Simulation summary

Al (aluminium) (#225), Cu_Al–S_Al pair (with S off-center), 108 atoms in the defect-free supercell
functional: RPBE on rescaled r2SCAN geometries
remark: not checked against measurements; takes r2SCAN's k-mesh correction, which is too large for this functional; may include binding to the vacancy beside S; may not be converged with the k-mesh; only an order of magnitude, with no vibrational entropy
log10 of the equilibrium pairing constant (the pairs' concentration over the product of the lone atoms', all per host atom, in dilute solution at 100 °C): 2.1
log10 of the equilibrium pairing constant (the pairs' concentration over the product of the lone atoms', all per host atom, in dilute solution at 400 °C): 1.7

Cu (copper) (#225), pair of substitutional fluorine (replacing copper) and interstitial oxygen atoms, 108 atoms in the defect-free supercell
functional: r²SCAN
remark: not checked against measurements; the interaction reaches far, so further shells and periodic images may matter; only an order of magnitude, with no vibrational entropy
log10 of the equilibrium pairing constant (the pairs' concentration over the product of the lone atoms', all per host atom, in dilute solution at 100 °C): 9.7
log10 of the equilibrium pairing constant (the pairs' concentration over the product of the lone atoms', all per host atom, in dilute solution at 400 °C): 5.1